DFT results

C<sub>Si</sub>-F<sub>C</sub> in 4H-SiC (4H, q = +3, Cs symmetry) was studied in r2SCAN meta-GGA, where its mean C–C distance (defect C to 3 neighbours) equals 1.524 Å, its ⟨d(F–Si)⟩ over 2 Si neighbors of the defect F equals 1.925 Å and its net μ<sub>spin</sub> equals 0 Bohr magnetons.